At the r2SCAN meta-GGA level, Mg$_2$Pt (110) [#140] (top layer Mg, then 2 Pt) shows a work function of 3.94 eV.
At the r2SCAN meta-GGA level, InScZr$_6$ (101) [#123] (top layer half a plane of Zr, then ScZr) shows a work function of 3.21 eV.